Calculations on the (11-20) surface of O3-NaCoO2 [R-3m] (5.8 Å film) with PET-OMat-S (machine-learned potential) yield a surface energy per unit area of 1.07 J m-2. With PBE, we obtain for Ge3Si13 [Pm] a length of lattice vector a of 6.765 Å, a cell length b of 3.909 Å and a lattice parameter c of 12.95 Å. Calculations on a neutral N vacancy (site 2 of 2) in Ti4CN3 [P-3m1] (32-atom cell) with PBEsol yield a density of states within about 0.4 eV of the Fermi energy of 0.308 states/eV per atom. Calculations on the (110) surface of Ge2N2O [Imm2] (11.8 Å film) with PBEsol+D3 yield an electron affinity (EA) of 4.97 eV. With PET-OMat-S+D3(BJ) (machine-learned potential), we obtain for neutral Mo_W in WMoS3Te [P3m1, No. 156] (24 atoms per supercell, pure elements as reference) a ΔE_f of -0.42 eV. With PBEsol, we obtain for the ordered Na0.5Li0.5Cl(11-20) surface [R-3m, No. 166] (7.5 Å thick layer) an electron affinity (EA) of 1.76 eV. Calculations on the cubic cadmium selenide(110) surface [F-43m, No. 216] (6.5 Å thick layer) with HSE06@PBE yield a calculated electronic band gap of 2.27 eV. As measured, bulk CdSe (zincblende, F-43m) has a band gap of 1.7 eV (300 K). Calculations on a 2D slab of ordered Hf0.75Zr0.25S2 [P2/m, No. 10] (number of layers: 1) with HSE06@PBE yield a valence band maximum below the vacuum level of 6.90 eV. With HSE06@PBE, we obtain for neutral V_O (site 2 of 3) in ordered Sn0.75Ge0.25O2 [Cmmm, No. 65] (cell size N_atoms = 24) a calculated largest spacing between adjacent energy levels near the Fermi level of 2.670 eV and a calculated energy gap between occupied and unoccupied states of 2.670 eV. Calculations on Y3AlF12 [Im-3m, No. 229] with SevenNet-l3i5 (machine-learned potential) yield an average volume per atom of 18.9 Å^3/atom. With PBE, we obtain for the VCoSi(010) surface [Pnma, No. 62] (3.5 Å thick layer) (remark: doubtful) a density of states within about 0.2 eV of the Fermi energy of 0.905 states/eV per atom. With PET-OMat-S (machine-learned potential), we obtain for TiCrC2 [R-3m, No. 166] an average volume per atom of 9.3 Å^3/atom. Calculations on a 2D slab of HfZrN2Cl2 [R3m, No. 160] (layer count 2) with PBE+D3(BJ) yield a cleaving energy of 0.29 J m-2. Calculations on the (001) surface plane of In (indium) [Cmce, No. 64] (10.1 Å thick layer) with PBE (remark: doubtful) yield a density of states within about 0.2 eV of the Fermi energy of 0.471 states/eV per atom. With SCAN, we obtain for NiClI [R3m] a calculated electronic band gap of 1.16 eV. Calculations on MgAlPO5 [P21/c, No. 14] with HSE06@PBE yield a calculated electronic band gap of 6.96 eV. Calculations on P_O in ferroelectric sodium nitrite (1 of 16 replaced) with PBEsol yield a calculated largest spacing between adjacent energy levels near the Fermi level of 1.832 eV and a calculated energy gap between occupied and unoccupied states of 0.000 eV. As measured, undoped NaNO2 (Imm2) has an optical gap of 3.14 eV (single crystal, 298 K, approximate, optical absorption edge). Calculations on a neutral Al vacancy (next to 1 Ag and 11 Al) in AgAl6 [C2/m] (28-atom cell) with PBEsol yield an average outward relaxation of the first-neighbor shell around the defect of -0.050 Å and a largest displacement of a host atom of 0.094 Å. With PBEsol, we obtain for Al_Si (site 1 of 9) in ordered Ge0.1Si0.9 [Cm, No. 8] (1 of 27 replaced) a length of lattice vector a of 12.84 Å, a cell length b of 3.859 Å, a lattice parameter c of 9.470 Å, a mean dopant–neighbour distance over the 4 closest atoms of 2.431 Å and a ΔV/V (per-atom volumes) of 0.831 %. With PET-OMAD-S (machine-learned potential), we obtain for Sc5AlN6 [C2/m] a Voigt–Reuss–Hill shear modulus of 159.8 GPa and a modulus of elasticity (Hill average) of 380.6 GPa. Calculations on Cd2HgS3 [Cmc21] with PET-OMat-S (machine-learned potential) yield an average volume per atom of 26.4 Å^3/atom. Calculations on the ordered W0.25Mo0.75(010) surface [Cmmm, No. 65] (11.1 Å thick layer) with r2SCAN yield a calculated electronic band gap of 0.00 eV. Calculations on neutral V_Mn in AuMn [Pm-3m, No. 221] (cell size N_atoms = 32) with PBEsol yield a density of states within about 0.4 eV of the Fermi energy of 0.597 states/eV per atom, a spin polarization near the Fermi level of -1.02 %, a total magnetization of the cell of 3.972 μ_B and a largest single-site spin moment (m_max) of 3.889 μ_B. With PET-MAD-S 1.6 (machine-learned potential), we obtain for S_P in In3NPAs [P3m1, No. 156] (1 of 4 replaced) a ΔE_sub of -0.77 eV.